Within ωB97X-D3(BJ), the transition state for the gas-phase ligand-exchange reaction SiHBr3 + BH3 → SiH2Br2 + BH2Br (on the singlet potential energy surface) is found to have a B-Br distance (forming bond) of 2.11 Å and a B-Br Mayer bond order (forming bond) of 0.76.
Within ωB97X-D3(BJ), an intermediate of the gas-phase ligand exchange BBr3 + TiCl4 → BBr2Cl + TiBrCl3 (singlet, with both the old and the new bonds) is found to have a B-Br distance (bond that the reaction breaks) of 2.04 Å, a B-Br Mayer bond order (bond that the reaction breaks) of 0.96, a Ti-Cl distance (bond that the reaction breaks) of 2.61 Å, a Ti-Cl Mayer bond order (bond that the reaction breaks) of 0.44, a B-Cl distance (bond that the reaction forms) of 1.86 Å and a B-Cl Mayer bond order (bond that the reaction forms) of 1.01.